In7P2Sb5 in Cm, neutral In vacancy (site 7 of 7), 42-atom cell, from the pure elements by GGA-PBEsol -> formation energy E_f 2.3 eV
BaYAuTe₃ in Cmcm by rMS-RPBEl -> mean atomic volume 33 Å³ per atom
CoO in P63mc, (11-20) surface, 8.6 Å film by BEEF-vdW (remark: not the ground state) -> magnetization M 1.0 μB per atom
Y2Pd9Te in P4/mmm by HSE06 hybrid DFT -> D(E) averaged from about 0.4 eV below to about 0.4 eV above EF 0.319 states/eV per atom
MoIr₂ (100) surface in Pnma, t_film = 7.1 Å by GAM (remark: doubtful: it includes the strain energy of another functional's geometry) -> surface energy γ 3.1 J m⁻²
InGaAl₈N₁₀ in P4/m by MS0 -> formation energy -1.0 eV atom⁻¹
MoCo₅ (10-10) surface in P-62m, t_film = 11.3 Å by r2SCAN meta-GGA (remark: doubtful) -> theoretical band gap 0.0 eV
Bi₃S₄ in C2/m by r2SCAN+D3(BJ) -> crystal density 6.892 g/cm3, mean NN distance 2.762 Å, average distance from S to its 3 nearest neighbors 2.793 Å
ScInGa2O6 in Imm2 by HSE06 hybrid DFT -> mean atomic volume 11 Å³ per atom
Ga₄AlBN₄Bi₂ in Cm by r2SCAN meta-GGA -> D(E) averaged from about 0.4 eV below to about 0.4 eV above EF 0.197 states/eV per atom
Cs2CaCdI6 in P-3m1, (10-10) surface, 14.3 Å film by r2SCAN meta-GGA -> E_vac − E_VBM 5.8 eV
TiNi2Al5 in I4/mmm, (100) surface, 5.9 Å film by r2SCAN+rVV10 -> D(E) averaged from about 0.2 eV below to about 0.2 eV above EF 0.422 states/eV per atom
SbSe₂ in C2/m, two-dimensional (2D) nanosheet, 2 ML by HSE12 -> theoretical lowest direct bandgap 2.126 eV
B₂Al₃In₃Sb₄As₄ in C2 by PET-OMat-S (machine-learned potential) -> Voigt–Reuss–Hill shear modulus 29.69 GPa, isotropic Young's modulus in the Voigt–Reuss–Hill (VRH) scheme 76.07 GPa, Γ-point frequency of the computational cell's topmost phonon branch 490.2 cm^-1, mixing energy relative to BAl₃Sb₂As₂ and BIn₃Sb₂As₂ in the Cmm2 structure 15.68 meV/atom, polycrystalline Poisson's ratio ν (Hill average) 0.281, HV (empirical estimate) 4.484 GPa
LaNi₄Zn₂ in I4/mmm by MACE-MPA-0 (machine-learned potential) -> formation energy -0.3 eV atom⁻¹
Ba4SeTe3 in Pmmm, Bi substituting for Te (site 2 of 2), 1 in 12 by r2SCANh -> theoretical max. energy gap near EF 0.985 eV, net μ_spin per cell 1 μB, highest spin magnetic moment among all atomic sites 0.338 μB